Calculated properties

Formula & Method & Remark & Result \\
\hline
amorphous Si0.77Y0.18B0.05O0.884N0.667 & r2SCAN+rVV10 & a learned potential made the glass & density 3.156 g/cm³; Young's modulus 124 GPa; mean coordination of the cations 4.37; mean bond length 1.855 Å; formation energy -2.22 eV/atom \\
amorphous Co82Ta18 & r²SCAN & a learned potential made the glass & density 11.10 g/cm³; mean coordination 12.6; mean bond length 2.589 Å; formation energy 0.0605 eV/atom \\
amorphous (ZrO2)0.663(TiO2)0.25(La2O3)0.087 & r2SCAN+rVV10 & a learned potential made the glass & density 5.307 g/cm³; Young's modulus 123 GPa; mean coordination of the cations 6.42; mean bond length 2.172 Å; formation energy -3.62 eV/atom \\
amorphous (Y2O3)0.609(Lu2O3)0.209(SiO2)0.182 & r2SCAN+rVV10 & a learned potential made the glass & density 5.883 g/cm³; Young's modulus 109 GPa; mean coordination of the cations 6.00; mean bond length 2.238 Å; formation energy -3.72 eV/atom \\
amorphous Co53Ni16B31 (at.%) & r²SCAN & a learned potential made the glass & density 8.021 g/cm³; mean coordination 11.8; mean bond length 2.333 Å; formation energy -0.0286 eV/atom \\
amorphous Hf71Zr11Lu10Al8 oxide & r2SCAN+rVV10 & a learned potential made the glass & density 8.485 g/cm³; Young's modulus 139 GPa; mean coordination of the cations 6.15; mean bond length 2.100 Å; formation energy -3.69 eV/atom \\
amorphous (Ta2O5)0.55(TiO2)0.326(GeO2)0.124 & r2SCAN+rVV10 & a learned potential made the glass & density 6.658 g/cm³; Young's modulus 89.4 GPa; mean coordination of the cations 5.46; mean bond length 1.933 Å; formation energy -2.97 eV/atom \\
amorphous La41Ti32Hf27 oxide & r2SCAN+rVV10 & a learned potential made the glass & density 6.377 g/cm³; Young's modulus 99.8 GPa; mean coordination of the cations 6.41; mean bond length 2.248 Å; formation energy -3.65 eV/atom \\